DFT results

tetragonal V<sub>4</sub>CoIr<sub>5</sub> (P4/mmm) was studied in r2SCAN, where its optical absorption per unit volume of a small spherical particle in water between 400 and 700 nm equals 8.1 μm²/μm³ and its optical absorption per unit volume of a small spherical particle in water between 700 and 1350 nm equals 4.1 μm²/μm³.

tetragonal Zr<sub>8</sub>RhPd<sub>3</sub> (P4/mmm) was studied in r2SCAN, where its optical absorption per unit volume of a small spherical particle in water between 400 and 700 nm equals 14 μm²/μm³ and its optical absorption per unit volume of a small spherical particle in water between 700 and 1350 nm equals 4.0 μm²/μm³.

Ba5CaMg6 (Immm) was studied in r2SCAN, where its optical absorption per unit volume of a small spherical particle in water between 400 and 700 nm equals 29 μm²/μm³ and its optical absorption per unit volume of a small spherical particle in water between 700 and 1350 nm equals 10 μm²/μm³.

Within r2SCAN, Sr2Ca2Zn3Si5 (P-6m2) is found to have an optical absorption per unit volume of a small spherical particle in water between 400 and 700 nm of 16 μm²/μm³ and an optical absorption per unit volume of a small spherical particle in water between 700 and 1350 nm of 6.6 μm²/μm³.

rhombohedral ordered ScSe<sub>0.5</sub>S<sub>0.5</sub> (R-3m) was studied in r2SCAN, where its optical absorption per unit volume of a small spherical particle in water between 400 and 700 nm equals 38 μm²/μm³ and its optical absorption per unit volume of a small spherical particle in water between 700 and 1350 nm equals 7.0 μm²/μm³.

Ni2RuPt (P4/mmm) was studied in r2SCAN, where its optical absorption per unit volume of a small spherical particle in water between 400 and 700 nm equals 8.7 μm²/μm³ and its optical absorption per unit volume of a small spherical particle in water between 700 and 1350 nm equals 1.7 μm²/μm³.

orthorhombic Ca<sub>5</sub>LaZn<sub>6</sub> (Cmmm) was studied in r2SCAN, where its optical absorption per unit volume of a small spherical particle in water between 400 and 700 nm equals 31 μm²/μm³ and its optical absorption per unit volume of a small spherical particle in water between 700 and 1350 nm equals 7.0 μm²/μm³.

Within r2SCAN, tetragonal Rh<sub>6</sub>IrCu (P4/mmm) is found to have an optical absorption per unit volume of a small spherical particle in water between 400 and 700 nm of 7.0 μm²/μm³ and an optical absorption per unit volume of a small spherical particle in water between 700 and 1350 nm of 1.4 μm²/μm³.